ZrSnSe4 (space group P21/m) / r²SCAN+D3(BJ) / formation enthalpy: -0.98 eV/atom
Fr3As (space group P63/mmc), (0001) face, film thickness 5.7 Å / HSE06 / computed energy gap: 0.17 eV
La4Cu2O (space group I4/mmm), neutral La vacancy (next to 1 Cu and 1 O), 35-atom cell, from the pure elements / r²SCAN+D4 / defect formation energy: 2.09 eV
Zr5Pt3 (space group P-4m2) / PBEsol / formation enthalpy: -0.76 eV/atom